At the rev-vdW-DF2 level, CH3CCHC adsorbed on Co/Si-terminated CoSi(100) (remark: this method missed its lab check) shows an E_f (vs. CH₄(g), H₂(g)) of 4.12 eV.

According to r2SCAN meta-GGA, polar orthorhombic (Pca21) ZrO₂ with Sc on 6.25% of the cation sites and compensating vacancies on 1.56% of the O sites ((001) film, -2% biaxial strain, Zr₃₀Sc₂O₆₃ SQS cell, single domain, axis 1 = long axis, axis 3 ∥ P (fluorite reference)) (remark: not checked against measurements) has an e31 piezoelectric coefficient of -0.68 C m⁻², an e32 piezoelectric coefficient of -1.78 C m⁻², an e15 piezoelectric coefficient of -0.04 C m⁻² and an e24 piezoelectric coefficient of 0.85 C m⁻².

According to r2SCAN+rVV10, the band of the scissor of NH2 bonded to two Mo (one mode per cell) at the reacting site after the step NH3 → NH2* + H* (NH3 dissociates at a bond to H) on bare Mo(110) surface (in-plane cell area of 1.1 nm²) (remark: not checked against measurements; the product may have lower forms) has an IIR per cell (E ⊥ surface) of 28 km/mol.

According to RPBE//rev-vdW-DF2, the reaction Me-amd* + O* → CH3NC(CH3)NCH2* + OH* on Ru(10-15) (Me-amd: N,N'-dimethylacetamidinate) (remark: not checked against measurements) has an energy of reaction with all species adsorbed separately of 0.25 eV.

At the r2SCAN on r2SCAN+rVV10 geometries level, a C atom (in C11H24HfN3; bonded to H, 2 C and Hf; one of 5 alike) of reacted HfCp(NMe2)3 (turned into C11H24HfN3 (with H from the slab, on O)) on OH-terminated amorphous SiO₂ (4.1 OH nm⁻²) (adsorbate coverage of 0.69 per nm²) (remark: one small patch, and a learned potential made the glass; the surface is metastable, as it has a lower form; other products may be lower) shows a Bader effective charge of carbon in the ground state of -0.09 e, a Q_Bader of C (final state, incl. core-hole charge) of -1.26 e and a Bader electrons gained by the adsorbate upon core-hole creation (overestimates the charge transfer) of 0.09.

At the r2SCAN+rVV10 level, atomic F adsorbed on bare W(110) (coverage 0.88 per nm²) (remark: this method missed its lab check) shows an E_slab+ads − E_slab − E_ads,free of -4.99 eV and an adsorption energy using one-half the total energy of free F₂ as the zero of -4.13 eV.

According to RPBE//r2SCAN+rVV10, the reaction SiH2Cl* → SiH2* + Cl* (decomposition of an adsorbed fragment; the group's Cl moves to a surface Si atom that is three or more bonds from its site, and its Si atom bonds to a surface Si atom that is two bonds from its site) at the two atoms of one dimer (Si-SiH2Cl and Si-Cl) on otherwise clean silicon (001) surface with 2×1 periodicity and a single phosphorus atom immediately below the reaction site (A = 2.36 nm² per surface cell) (remark: not checked against measurements; its electronic state is in doubt) has a ΔE to the best-site product found of -0.91 eV.

According to rev-vdW-DF2, Mo(HCl)(NH) adsorbed on Mo/N-terminated β-Mo2N(001) (remark: this method missed its lab check; some starts fell apart, so it may be short-lived) has a formation energy (reference phases: Mo(s), HCl(g), NH₃(g), H₂(g)) of 0.50 eV.

At the RPBE//rev-vdW-DF2 level, adsorbed BH₂ on Ir(211) (remark: the same calculation in rev-vdW-DF2 missed its lab check; some starts fell apart, so it may be short-lived) shows an E_f (vs. BH₃(g), H₂(g)) of -2.01 eV.

According to r2SCAN with a full core hole, an O atom (neighbours Zn at 1.98 Å (which has 4 O), Zn at 1.99 Å (4 O), Zn at 2.06 Å (3 O), In at 2.10 Å (5 O); 2.74 Å from the defect) at an O vacancy (charge 0; the missing O was bonded to 2 In and 2 Zn; nearest metals Zn at 1.6 Å, Zn at 1.8 Å, In at 1.9 Å, In at 2.8 Å and Zn at 2.9 Å) in amorphous In-Zn oxide (In:Zn = 1:3) (1 eV broadening, energy scale calibrated to ZnO's measured peak) (remark: such values missed their lab check; a learned potential made the glass) has an O K-edge absorption onset at a cross section of 0.25 Mb of 531.65 eV, a spectral centroid Ec of the oxygen K-edge absorption in the range 528 to 548 eV of 538.55 eV, an O K-edge XAS peak position (1st of 3 peaks) of 535.6 eV, a hν at the 2nd of 3 O K-edge absorption maxima of 539.0 eV and an energy of the 3rd of 3 peaks in the O K-edge XAS spectrum of 545.0 eV.

At the transition-state theory on HSE06-D3(BJ)//r2SCAN+rVV10 level, the reaction O-[C4H12NSi]* + MoCl5 → O-MoCl4* + [C4H12NSi]Cl at a full inhibitor layer of bis(dimethylamino)dimethylsilane (bound by SiMe2(NMe2)2 + H* → SiC4H12N* + C2H7N; 1.8 per nm²) on amorphous Al₂O₃ surface with an OH density of 7.2 nm⁻² (supercell area 1.11 nm², p_gas = 10 Pa) (remark: not checked against measurements; an unconfirmed saddle; one patch of a glass that a learned potential made; other bonds change too; the slab has a lower form; with estimated vibrations) shows a log10 of the rate constant from the adsorbed state in s⁻¹ at 400 °C of 3.7.

According to r2SCAN+rVV10, Pca2₁ Hf₀.₅Zr₀.₅O₂ with 6.25% Ti on the cation sites ((111) film, εxx = εyy = -1%, single SQS cell (Hf₁₅Zr₁₅Ti₂O₆₄), lowest unconstrained switching pathway found, 32 f.u. switched) (remark: not checked against measurements) has a polarisation switching barrier of 37.5 meV per formula unit.

At the r2SCAN meta-GGA level, the sulfur-vacancy pair (S(O)–v(O)) in monoclinic Ga₂O₃ (O site (4 × Ga, 1.87–2.07 Å) + O site (3 × Ga, 1.84–1.94 Å), q = +2) shows an atoms-in-molecules (AIM) charge of one gallium atom 1.8 Å from the defect's center of 1.81 e, an atoms-in-molecules (AIM) charge of one oxygen atom 2.4 Å from the defect's center of -1.30 e, an atoms-in-molecules (AIM) charge of one oxygen atom 2.7 Å from the defect's center of -1.30 e, an atoms-in-molecules (AIM) charge of one gallium atom 2.7 Å from the defect's center of 1.95 e, an atoms-in-molecules (AIM) charge of one oxygen atom 2.8 Å from the defect's center of -1.26 e and an atoms-in-molecules (AIM) charge of one gallium atom 2.8 Å from the defect's center of 1.89 e.

At the DFT (PBEsol) level, polar orthorhombic (Pca21) ZrO2 with Y on 6.25% of the cation sites and compensating vacancies on 1.56% of the O sites ((111) film at -1% biaxial strain, one quasi-random Zr30Y2O63 cell, uniform polarization reversal with the polar and spacer layers swapping roles) (remark: the same calculation in r2SCAN+rVV10 missed its lab check; real films switch at far lower fields) shows an ideal coercive field from the steepest point of the switching energy profile, forward of 7.1 MV/cm and a backward intrinsic coercive field (maximum-slope estimate from the switching path) of 5.1 MV/cm.

According to B2GP-PLYP-D3(BJ)//ωB97X-D3(BJ), the electron-induced heterolytic cleavage MoF₂Cl → MoF₂⁺ + Cl⁻ in the gas phase (remark: not checked against measurements) has a thermochemical threshold Eth(0 K) of 9.40 eV.

According to transition-state theory on rev-vdW-DF2//r2SCAN+rVV10, the reaction N-H* + Ru(acac)3 → N-Ru(acac)2* + Hacac (Ru(acac)3 = tris(acetylacetonato)ruthenium) at a full inhibitor layer of acetic acid (bound by AcOH + NH2* → C2H3O2* + NH3; 4.3 per nm²), less one molecule per cell, on amorphous Si₃N₄ with 4.3×10¹⁴ cm⁻² NH₂ and 4.3×10¹⁴ cm⁻² NH (supercell area 1.16 nm², p_gas = 10 Pa) (remark: not checked against measurements; from a constrained structure, not a true saddle; its edge-sharing tetrahedra may be unusually reactive; one patch of a glass that a learned potential made; the slab has a lower form; with estimated vibrations) has a log10 of the net rate per site in s⁻¹ at 150 °C, ignoring competing reactions of -25.4, a log10 of the net rate per site in s⁻¹ at 250 °C, ignoring competing reactions of -21.3 and a log10 of the net rate per site in s⁻¹ at 350 °C, ignoring competing reactions of -18.5.